Computed values

At the r²SCAN+rVV10 level, a 3-atom Sb cluster on β-Si3N4(10-10) with 4.5 NH2 and 4.5 NH per nm² (lowest heaped or upright form) shows a smallest Sb-Sb separation within the cluster of 2.77 angstrom, a minimum distance to surface N atoms of 2.33 angstrom, a Σq_Bader over the cluster atoms of -0.10 e, a total Hirshfeld spin moment of the cluster of 1.0 Bohr magnetons and an adhesion energy from a single-point free-cluster reference at the supported geometry (positive if bound) of 1.31 eV.
According to r²SCAN+rVV10, a 2-atom Sb cluster on Ru(0001) covered by a full monolayer of H in fcc hollow sites (lowest heaped or upright form) has a smallest Sb-Sb separation within the cluster of 2.63 angstrom, a minimum distance to surface Ru atoms of 2.64 angstrom, a Σq_Bader over the cluster atoms of 0.26 e, a total Hirshfeld spin moment of the cluster of 1.1 Bohr magnetons and an adhesion energy from a single-point free-cluster reference at the supported geometry (positive if bound) of 1.50 eV.